Computed values

We ran DFT-PBEsol on CoB3S3 (Cmc2_1) and found that its magnetization M is 0.0 μB per atom.
When seligmannite (PbCuAsS3) is calculated with r2SCAN+rVV10, the magnetization M is 0.0 μB per atom.
When In2TeO6 (P321) is calculated with r2SCAN+rVV10, the magnetization M is 0.0 μB per atom.
We ran DFT-r2SCAN on YScZr3Te (Cmcm) and found that its magnetization M is 0.0 μB per atom.
When Li2MoO4 (I-42d) is calculated with DFT-r2SCAN, the magnetization M is 0.0 μB per atom.
When ReRh2Ir2 (P3m1) is calculated with DFT-r2SCAN, the magnetization M is 0.0 μB per atom.
We ran r2SCAN+rVV10 on BaInAlTe4 (P4/nbm) and found that its magnetization M is 0.0 μB per atom.
We ran DFT-r2SCAN on TaBeB (P63/mmc) and found that its magnetization M is 0.0 μB per atom.